Simulation summary

[binary-encounter-Bethe (BEB) theory on G0W0 levels//ωB97X-D3(BJ)] gaseous AuI, name: gold monoiodide (remark: not checked against measurements): 70 eV total electron ionisation (EI) cross-section = 12.3 Å², 100 eV total electron ionisation (EI) cross-section = 11.6 Å², 200 eV total electron ionisation (EI) cross-section = 9.00 Å², 500 eV total electron ionisation (EI) cross-section = 5.22 Å², 1000 eV total electron ionisation (EI) cross-section = 3.15 Å²
[rev-vdW-DF2] dissociation of adsorbed Mo(CO)₃ into adsorbed Mo(CO)₂ and CO on the Si-terminated Mo₅Si₃(110) surface (remark: the saddle has no imaginary mode on a rigid slab; the barrier may be too low, as DFT didn't follow the whole path): Mo-C bond length in the transition state (breaking bond) = 4.96 Å, net atomic Bader charges summed over the adsorbate in the transition state = -0.55 e, ZPVE correction to the forward barrier height = 0.00 eV
[HSE06 on r²SCAN geometries] amorphous In-Ga-Zn oxide (In:Ga:Zn = 1:3:6), O atom (bonded to 4 Zn; 2.51 Å from the defect) at interstitial H (charge +1; as a hydroxyl; nearest metals Ga at 2.2 Å, Zn at 2.3 Å, Zn at 2.3 Å, Zn at 2.7 Å and Zn at 2.8 Å) (remark: such values missed their lab check; a learned potential made the glass; includes a lasting rearrangement of the glass): ¹⁷O quadrupole coupling C_Q (eQV_zz/h) = 1.39 MHz
[r²SCAN+rVV10] ScF₃(100), fivefold site, ligand transfer F* + BBr3 → Br* + BFBr2, which hands Br to a top Sc atom (originally bonded to 5 F), lateral cell area of 1.62 nm² (remark: the saddle covers only a later part of the step): difference in zero-point energy between the transition state and the adsorbed state (TS minus adsorbed) = 0.00 eV, ZPE correction to the transition-state energy (vs. separated reactants) = 0.02 eV
[HSE06-D3(BJ)//r²SCAN+rVV10] Si(100)-(2×1) saturated with coadsorbed NH₂ and H (one of each per dimer, NH₂ in a same-side arrangement along the row), etch step (*Si)2(*SiH)Si(NH2) + H2O(g) → (*Si)2Si(NH2)(OH) + *SiH2 (H2O breaking the Si-Si dimer bond), periodic slab with a lateral area of 1.18 nm² (remark: not checked against measurements): ΔE_ads prior to reaction (< 0 when bound) = -0.52 eV, energy of the product state with respect to the non-interacting reactants = -0.90 eV
[DFT-HSE06] Ge_i near the HfO₂/SiO₂/Si₀.₇₅Ge₀.₂₅(001) interface (Si₀.₇₅Ge₀.₂₅ strained to Si), 0.3 Å into the Si0.75Ge0.25 from interface 4, the lower (001) face of Si0.75Ge0.25 against SiO2, bonded to 3 Ge + 2 Si at charge +2, bonded to 1 Ge + 1 H + 1 Si at charge -1 (remark: one site in one model; one charge is only metastable; the defect moves or rebonds away from this site; this method missed its lab check; includes rebonding): ΔQ (+2/0) = 11.9 amu^½ Å
[DFT-r2SCAN] non-crystalline In-Zn oxide of metal composition In:Zn = 1:3, O atom (bonded to 2 In and 2 Zn; 3.83 Å from the defect) at an O vacancy holding two H (charge +2; as one H on metal and a hydroxyl; the missing O was bonded to 3 In and 1 Zn; nearest metals Zn at 1.7 Å, In at 2.0 Å, In at 2.6 Å, In at 3.0 Å and In at 3.6 Å) (remark: not checked against measurements; a learned potential made the glass; without the cell's charged background, about 0.2 eV higher per unit of positive charge; with the core hole its sign may differ): initial-state ΔBE(O 1s) vs. the O mean in the defect-free film = 0.33 eV, O 1s BE shift (initial state only, same atom, defective minus pristine) = 0.15 eV
[harmonic transition-state theory on optB88-vdW//rev-vdW-DF2] the reaction CH3C(O)O* → CH2C(O)O* + H* on Rh(100) (remark: the same calculation in rev-vdW-DF2 missed its lab check on barriers): log10 of the rate constant of the forward reaction in s⁻¹ at 200 °C = 5.3, log10 of the rate constant of the forward reaction in s⁻¹ at 300 °C = 6.3, log10 of the rate constant of the forward reaction in s⁻¹ at 400 °C = 7.0, 300 °C reverse rate constant per site at unit coverages, log10(k/s⁻¹) = 7.4